DFT results

(101) surface of α-cristobalite SiO2 with 4.9 Q³ silanols/nm², band of the symmetric N-C stretch of CH3 bonded to N (3 modes per cell) at the reacting site after the step Zr-O-H* + Hf(NMe2)4 → Zr-O-Hf(NMe2)3* + HNMe2 (earlier: ZrCl4 binds at O-H and loses Cl as HCl, then H2O replaces the grafted group's Cl with OH, releasing HCl (three times)), supercell cross-section 1.6 nm² | r2SCAN+rVV10 (remark: such values missed their lab check in r2SCAN+rVV10; the product may have lower forms) | harmonic vibrational frequency (intensity-weighted average): 980 cm⁻¹ | ω_harm (D in place of H): 843 cm⁻¹